Calculated properties

compound	system	functional	remark	mean on-site electrostatic potential of the top layer with respect to that of the bottom layer [mV]
pair of parallel-oriented WSi2N4 septuple layers stacked AbBcBbA BcCaCcB from bottom to top	ε_biaxial = +4%, registry given bottom first, anions in caps	HSE06 on r2SCAN+rVV10 geometries	not checked against measurements	195.0